DFT results

4H-SiC, vanadium-on-Si substitution adjacent to a F-on-C substitution, 4H polytype, charge +2, spin 1, on the hexagonal site of C and the quasi-cubic site of Si, about C1 symmetry, nucleus: Si with 4 C at 1.86 to 1.89 Å, 3.09 Å from the atom with the most spin; DD-PBE0 on HSE06 geometries (remark: the isotropic part lacks core polarization); isotropic ²⁹Si hyperfine coupling a -14.8 MHz; axial ²⁹Si hyperfine coupling b (A∥ = a + 2b) -1.07 MHz